Calculated properties

Formula & Symmetry & Case & Theory & Remark & Result \\
\hline
hexagonal La$_{2}$O$_{3}$ & P-3m1, no. 164 & F$_{i}$ & hybrid DFT (HSE06) & the guest may have taken a host atom's site & nearest-neighbor F-O distance (charge state +3) 2.46 Å; nearest-neighbor F-O distance (charge state +2) 2.47 Å; nearest-neighbor F-La distance (charge state +1) 2.45 Å \\
Pca2₁ ZrO$_{2}$ with 12.5% Dy on cation sites, compensated by vacancies on 3.12% of O sites & - & fully relaxed, single Zr$_{28}$Dy$_{4}$O$_{62}$ SQS & r2SCAN+rVV10 & a more distorted form of the stress-free polar phase is lower & ⟨Z*⟩ of Dy 4.01 e; ⟨Z*⟩ of Zr 5.30 e; ⟨Z*⟩ of O -2.65 e \\
C interstitial near the SiO$_{2}$/4H-SiC(11-20) interface & - & 0.9 Å into the 4H-SiC from interface 1, bonded to 1 C + 2 Si at charge +2, bonded to 1 C + 3 Si at charge -2 & hybrid DFT (HSE06) & one site in one model; one charge is only metastable; a lower state of another sort isn't counted; the defect moves or rebonds away from this site; not converged with the cell's size; this method missed its lab check & (0/-2) charge transition level above the VBM of 4H-SiC 3.63 eV; E$_{C}$ − ε(0/-2) of 4H-SiC -0.49 eV; trap energy E$_{T}$ − E$_{V}$ for the 0/-2 transition, with respect to the a-SiO$_{2}$ valence band 6.03 eV; E$_{CBM}$(a-SiO$_{2}$) − ε(0/-2) 1.44 eV \\
τ-Co$_{23}$B$_{6}$ & - & - & RPBE//rev-vdW-DF2 & not checked against measurements; a lower electronic state may exist & Gibbs free energy of formation at 200 °C (harmonic approximation) -0.146 eV atom⁻¹; Gibbs free energy of formation at 300 °C (harmonic approximation) -0.147 eV atom⁻¹; Gibbs free energy of formation at 400 °C (harmonic approximation) -0.148 eV atom⁻¹ \\